Calculations on gallium-doped tetragonal ZrO2 (space group P42/nmc) with Ga on 12.5% of its cation sites and compensating vacancies on 3.12% of its O sites (epitaxial constraint: polar phase (111), biaxial strain -2%, orientation of lowest energy for this phase, 1 SQS, Zr28Ga4O62) with r2SCAN meta-GGA (remark: the same calculation in r2SCAN+rVV10 missed its lab check; the monoclinic phase is strongly distorted; the tetragonal cell is distorted, and is tetragonal only on average) yield an energy relative to the monoclinic film of -41.6 meV per formula unit.